With r2SCAN, we obtain for YScGe (I4/mmm) (remark: metallic, and in good metals electrons carry most of the heat) a bulk over shear modulus of 1.40, a longitudinal sound speed of 5.50 km/s, a transverse sound speed of 3.33 km/s, a mean sound speed of 3.68 km/s, a Debye temperature of 384 K and a minimum lattice thermal conductivity of 0.83 W/(m K). With r2SCAN, we obtain for CuInHfS3 (P21/m) a bulk over shear modulus of 1.81, a longitudinal sound speed of 3.54 km/s, a transverse sound speed of 2.00 km/s, a mean sound speed of 2.22 km/s, a Debye temperature of 236 K and a minimum lattice thermal conductivity of 0.53 W/(m K).